DFT results

rhombohedral CeOSi(10-17) surface (R-3m) by r²SCAN => work function Φ 3.0 eV